Calculated properties

Within PBEsol with the coupling to phonons, SrPtGeSb₂ [I4mm, #107] is found to have an electronic heat capacity coefficient γ_el of 8.47 mJ/(mol K²).
FrCuF₃ [C2, #5] was studied in r2SCAN, where its V/N equals 17.8 Å3/atom.